When Li2GeS3 in Imm2 is calculated with DFT-LDA, the average electron effective mass is 0.41 m0. We ran SCAN on cesium hexachloroniobate(V) in F4̄3m and found that its average electron effective mass is 2.04 m0. We ran LDA (VWN) on krypton in P6₃/mmc and found that its average electron effective mass is 0.52 m0. Experimentally, Kr (solid, Fm-3m) has an electron mass of 0.5 m_e (from Wannier series of methyl iodide impurity, impurity absorption spectra). We ran GLLB-SC on sulfur(IV) oxide in Aea2 (pressure: 2 GPa) and found that its average electron effective mass is 2.42 m0. We ran vdW-DF-C09 on PdRb₂H₆ in Fm3̄m and found that its average electron effective mass is 0.86 m0. When Ag2Al2S3Te in C2 (-0.8% uniaxial strain along [001]) is calculated with r2SCAN meta-GGA, the average electron effective mass is 0.23 m0. We ran vdW-DF3-opt2 on C6H10N4O in P-1 (at 0.5 GPa) and found that its average electron effective mass is 2.48 m0. When C₁₀H₄P₂S₂ in P2₁/c is calculated with HSE06+D3(BJ), the average electron effective mass is 1.05 m0. We ran mBEEF on BiSeI in P21/m (+1% biaxial strain in the (100) plane) and found that its average electron effective mass is 0.28 m0. We ran LDA+SOC on ZrTiS4 in I-4 and found that its average electron effective mass is 1.12 m0. We ran optB86b-vdW on CIn₄Cl₆O in R3m and found that its average electron effective mass is 1.10 m0. When CdZrO3 in R-3c is calculated with N12, the average electron effective mass is 0.42 m0.